DFT results

NiCu4Zn4 in I4/mmm by r²SCAN => mean net atomic charge of Ni from Bader analysis -0.27 e, mean net atomic charge of Cu from Bader analysis -0.11 e, mean net atomic charge of Zn from Bader analysis 0.18 e